CaRh2Zn2B (No. 123) was studied in r2SCAN meta-GGA, where its mean Ca Bader volume equals 13.8 Å3, its mean Rh Bader volume equals 18.6 Å3, its mean Zn Bader volume equals 17.2 Å3 and its mean B Bader volume equals 9.2 Å3.
Within r²SCAN+rVV10, TlAlSe2 (No. 15) is found to have a mean Tl Bader volume of 30.9 Å3, a mean Al Bader volume of 6.1 Å3 and a mean Se Bader volume of 36.9 Å3.
Within r2SCAN meta-GGA, ZnHfN2 (P3m1) is found to have a mean Zn Bader volume of 11.0 Å3, a mean Hf Bader volume of 10.3 Å3 and a mean N Bader volume of 13.4 Å3.
Li5Pt2Si (No. 115) was studied in r2SCAN meta-GGA, where its mean Li Bader volume equals 3.4 Å3, its mean Pt Bader volume equals 37.1 Å3 and its mean Si Bader volume equals 15.4 Å3.
Within r2SCAN meta-GGA, PdCuZn2 (No. 59) is found to have a mean Pd Bader volume of 17.0 Å3, a mean Cu Bader volume of 12.4 Å3 and a mean Zn Bader volume of 11.9 Å3.
Within r2SCAN meta-GGA, NiPdRhS4 (No. 74) is found to have a mean Ni Bader volume of 9.5 Å3, a mean Pd Bader volume of 19.5 Å3, a mean Rh Bader volume of 13.7 Å3 and a mean S Bader volume of 18.5 Å3.
Within r2SCAN meta-GGA, YSc3O (No. 14) is found to have a mean Y Bader volume of 29.0 Å3, a mean Sc Bader volume of 20.6 Å3 and a mean O Bader volume of 12.8 Å3.
Within r2SCAN meta-GGA, Mg4In5 (No. 139) is found to have a mean Mg Bader volume of 12.7 Å3 and a mean In Bader volume of 32.1 Å3.
Within r2SCAN meta-GGA, DyRh2Si2 (No. 139) is found to have a mean Dy Bader volume of 15.7 Å3, a mean Rh Bader volume of 18.6 Å3 and a mean Si Bader volume of 13.9 Å3.
K3HF2 (Immm) was studied in r2SCAN meta-GGA, where its mean K Bader volume equals 20.9 Å3, its mean H Bader volume equals 18.6 Å3 and its mean F Bader volume equals 18.6 Å3.
Ta3Nb2V (No. 12) was studied in r2SCAN meta-GGA, where its mean Ta Bader volume equals 18.5 Å3, its mean Nb Bader volume equals 17.8 Å3 and its mean V Bader volume equals 13.7 Å3.
Within r²SCAN+rVV10, RbNaSr2Br6 (R3) is found to have a mean Rb Bader volume of 29.0 Å3, a mean Na Bader volume of 10.3 Å3, a mean Sr Bader volume of 19.7 Å3 and a mean Br Bader volume of 46.0 Å3.
BaZn2In (No. 160) was studied in r2SCAN meta-GGA, where its mean Ba Bader volume equals 31.8 Å3, its mean Zn Bader volume equals 22.3 Å3 and its mean In Bader volume equals 32.8 Å3.
Cu2Au2Ga (No. 36) was studied in r2SCAN meta-GGA, where its mean Cu Bader volume equals 11.6 Å3, its mean Au Bader volume equals 19.2 Å3 and its mean Ga Bader volume equals 12.8 Å3.
MgNiSn4 (No. 140) was studied in r2SCAN meta-GGA, where its mean Mg Bader volume equals 7.2 Å3, its mean Ni Bader volume equals 15.7 Å3 and its mean Sn Bader volume equals 27.9 Å3.
RbCuZrTe2S (No. 63) was studied in r²SCAN+rVV10, where its mean Rb Bader volume equals 26.4 Å3, its mean Cu Bader volume equals 13.9 Å3, its mean Zr Bader volume equals 14.2 Å3, its mean Te Bader volume equals 40.2 Å3 and its mean S Bader volume equals 26.1 Å3.
Within r2SCAN meta-GGA, Pd6Sn2Se (No. 189) is found to have a mean Pd Bader volume of 16.9 Å3, a mean Sn Bader volume of 16.2 Å3 and a mean Se Bader volume of 16.4 Å3.
CaLaPt2P2 (No. 164) was studied in r2SCAN meta-GGA, where its mean Ca Bader volume equals 13.1 Å3, its mean La Bader volume equals 20.2 Å3, its mean Pt Bader volume equals 24.4 Å3 and its mean P Bader volume equals 20.5 Å3.
YNiPd2Ga4 (R-3m) was studied in r2SCAN meta-GGA, where its mean Y Bader volume equals 16.5 Å3, its mean Ni Bader volume equals 12.6 Å3, its mean Pd Bader volume equals 19.8 Å3 and its mean Ga Bader volume equals 15.5 Å3.
Within r2SCAN meta-GGA, Cu12Sb4S13 tetrahedrite is found to have a mean Cu Bader volume of 13.7 Å3, a mean Sb Bader volume of 23.4 Å3 and a mean S Bader volume of 22.2 Å3.
YZn17Al (No. 160) was studied in r2SCAN meta-GGA, where its mean Y Bader volume equals 16.0 Å3, its mean Zn Bader volume equals 15.2 Å3 and its mean Al Bader volume equals 17.1 Å3.
Within r2SCAN meta-GGA, Tl2ZnPdF6 (No. 123) is found to have a mean Tl Bader volume of 25.4 Å3, a mean Zn Bader volume of 8.7 Å3, a mean Pd Bader volume of 13.7 Å3 and a mean F Bader volume of 12.8 Å3.
Ba2CaPd (No. 52) was studied in r2SCAN meta-GGA, where its mean Ba Bader volume equals 43.9 Å3, its mean Ca Bader volume equals 42.1 Å3 and its mean Pd Bader volume equals 53.0 Å3.
Within r2SCAN meta-GGA, ZrNi4Cd (No. 216) is found to have a mean Zr Bader volume of 13.2 Å3, a mean Ni Bader volume of 12.6 Å3 and a mean Cd Bader volume of 16.0 Å3.